First-principles data

Formula; Method; Remark; Standard deviation over sites beside voids of the energy as two hydroxyls less that as the whole molecule [eV]
one added water molecule (whole or as two hydroxyls) in amorphous In-Ga oxide (In:Ga = 2:1); r2SCAN; "a learned potential made the glass; not checked against measurements, and a related check on crystals missed"; 0.37